Simulation summary

formula  space group  case  functional  remark  density of states within about 0.2 eV of the Fermi level [states/eV per atom]
CuPt3  -  (110) surface slab, ~10 Å slab cut parallel to the {100} planes of the cubic parent structure  r2SCAN meta-GGA  -  1.270
SrZn3  Pmmn  (100) surface, 6.4 Å film  r2SCAN meta-GGA  -  0.505
In3AgAu2Ca3  #189  -  r2SCAN meta-GGA  doubtful  0.492
SrLa2  I4/mmm  (110) surface, 10.6 Å film  HSE06 hybrid DFT  -  1.098
Cu4Ag  #123  (110) face, 7.6 Å thin film  DFT (PBEsol)  -  0.328
In3Ti  #139  (100) face, 6.2 Å thin film  r2SCAN meta-GGA  doubtful  0.940
Ga4Ag2Sc3  #12  (001) face, 14.5 Å thin film  DFT (PBEsol)  -  0.604
Ga2NiSc  #63  (010) face, 14.2 Å thin film  DFT (PBEsol)  -  0.585
RhTa  #129  (001) face, 11.9 Å thin film  HSE06 hybrid DFT  -  0.706
Ti3Nb2C5  #12  -  HISS  -  0.204
LaCaO4  #8  (010) face, 4.0 Å thin film  DFT (PBEsol)  -  1.041
Ca5Sr4Ba4  #87  (100) face, 14.8 Å thin film  DFT (PBEsol)  -  1.425
WB  -  (100) surface slab, thickness: approx. 10 Å  HSE06 hybrid DFT  -  0.317
CoV7  #139  (100) face, 8.2 Å thin film  DFT (PBEsol)  -  1.150
Pd2PtLa2  #71  (001) face, 12.1 Å thin film  DFT-LDA  -  0.711
Al4Ru5Nb  #123  (110) face, 8.6 Å thin film  HSE06 hybrid DFT  -  0.494